germanium atom replacing sulfur in a free-standing 2H-WS2 monolayer
functional: rev-vdW-DF2
most stable charge with Fermi level in mid gap: 0.00 e

the gas-phase ion-pair formation e⁻ + TiF(NH3) → TiF⁻ + NH3⁺ + e⁻
functional: r2SCAN-D4//ωB97X-D3(BJ)
remark: not checked against measurements; a ground state's spin is unsure
thermochemical threshold energy at 0 K: 10.21 eV

ZnO, zinc-site vacancy paired with a copper-on-zinc substitution, charge +1, spin 2, about C1 symmetry, nucleus: Cu with 4 O at 1.82 to 1.94 Å, part of the defect and with the most spin
functional: r2SCAN on HSE06 geometries
remark: not checked against measurements; the ground state is unsure; sensitive to the k-mesh; rough, as it's sensitive to the k-mesh
quadrupole coupling eQVzz/h of ⁶³Cu: 34.7 MHz

a single Cu adatom on Ru(0001) under 1.5% of biaxial tension
functional: RPBE
remark: the same calculation in r2SCAN+rVV10 missed its lab check on metal adatoms
adsorption energy from the free atom (negative if bound): -2.808 eV

2H-MoTe2 (P63/mmc) with Ta on 12.5% of the Mo sites (1.6×10²¹ cm⁻³), bulk layered crystal, periodic array of neutral dopants, at the undoped r2SCAN+rVV10 lattice, no spin-orbit coupling
functional: TASK on r2SCAN+rVV10 geometries
remark: the same calculation in HSE06 missed its lab check
computed change in the band gap (undoped host with as many holes in jellium): 0.007 eV

CH2CCH2* dissociation to CH2C* + CH2* on Si-terminated WSi2(112) (tetragonal phase)
functional: r2SCAN+rVV10//rev-vdW-DF2
remark: not checked against measurements; the surface itself rearranges
reaction energy (each species adsorbed separately): -0.21 eV

(21-30)-oriented 180° domain wall in GaN with the wurtzite structure, kinked IDB*, kink spacing 2½ cells, migrating by kink motion, -4% biaxial strain perpendicular to the polar axis
functional: HSE06 on r2SCAN+rVV10 geometries
remark: not checked against measurements; small changes of the gap are unreliable
computed band gap (of a single domain, on the supercell's k-mesh): 3.33 eV
computed band gap (with the walls, on the supercell's k-mesh): 3.44 eV
valence band edge relative to a single domain's: -0.03 eV
conduction band edge relative to a single domain's: 0.08 eV

α-quartz GeO2 (P3_121), germanium-site vacancy, charge -2, atom: O with 1 O at 1.48 Å and 1 Ge at 1.82 Å, part of the defect
functional: r2SCAN
Bader charge of O (ground state): -0.58 e
change in the Bader charge of O (from the perfect crystal): 0.68 e

Cu (Fm-3m), Al-C pair (Al on Cu's site and interstitial C), 108-site supercell, 1.98 Å apart, sharing 4 host neighbours, C beside 5 Cu
functional: RPBE on rescaled r2SCAN geometries
remark: not checked against measurements; may not be converged with the k-mesh
binding energy (positive if they attract): 0.024 eV

MoSi2 (I4/mmm), randomly placed Ge atoms on Si sites, 3.2 per 100 lattice sites, or 5% of the Si sites
functional: PBEsol
root-mean-square displacement of the atoms from their lattice sites: 0.02 Å
largest principal strain against the perfect crystal at equal volume (in any cell, uncertain by up to 2 points): 0.1 %

RuAl (Pm-3m), interstitial Al
functional: PBEsol
remark: not checked against measurements; its lowest form is Al on Ru's site plus Ru interstitial; uses lower magnetic states in which it wasn't relaxed
effective formation energy (stoichiometric crystal at 300 °C): 5.56 eV
binding energy (positive if they attract) (Al on Ru's site and Ru interstitial): 1.08 eV

an extra Cu atom in hydrogenated amorphous silicon, with 10% H, charge 0, mean over cells' lowest sites
functional: DD-PBE0 on r2SCAN geometries
remark: not checked against measurements; a learned potential made the glass; charge or spin leaves the guest in some cells; the glass settled further in some cells
solution energy (against a free Cu atom): -3.14 eV